With r2SCAN+rVV10 with HSE06 band edges, we obtain for the Mg(0001) (P6₃/mmc)/Na₂Se(111) (Fm3̄m) interface (remark: this method failed a lab check: a barrier's change between two metals on one substrate) a barrier height ΦBn of 1.02 eV and a barrier height ΦBp of 1.93 eV.